First-principles data

crystal & space group & theory & bulk modulus by the RPA [GPa] \\
\hline
Cu$_{15}$Ni & #187 & the RPA on the bulk modulus (on r2SCAN's orbitals) & 145 \\
BaBeFO$_{4}$P & #9 & the RPA on the bulk modulus (on r2SCAN's orbitals) & 84 \\